* Cu4Si in I4/m, +0.5% uniaxial strain along [110]: PET-OMat-S (machine-learned potential) volume 11.9 Å³/atom
* tetragonal BaIrRhP2 in I-4m2: r2SCAN volume 19.9 Å³/atom
* rhombohedral Pb2SeTe in R-3m: MACE-MPA-0 (machine-learned potential) volume 32.8 Å³/atom
* N in C2/c, at 6 GPa: BEEF-vdW volume 14.8 Å³/atom
* orthorhombic TaReTe4 in Pmmn: r²SCAN+rVV10 volume 26.2 Å³/atom
* trigonal Ir3Ni2Cu in P3m1: PBEsol volume 12.7 Å³/atom
* tetragonal GdO2 in P42/mnm: PBEsol+U volume 16.0 Å³/atom
* orthorhombic BaCaTi2O6 in Pmm2: PBEsol volume 12.1 Å³/atom
* monoclinic Zn4SiGe3O12 in Cm, ε_biax = +2% in the (010) plane: r2SCAN volume 13.5 Å³/atom
* tetragonal Fe3AlSiGe in P4/nmm: r2SCAN volume 11.0 Å³/atom
* rhombohedral HfTi3C3Si in R3m: PET-OMAD-S (machine-learned potential) volume 12.0 Å³/atom
* V7Cr6 in R-3m, +1.5% biaxial strain in the (0001) plane: r2SCAN volume 12.8 Å³/atom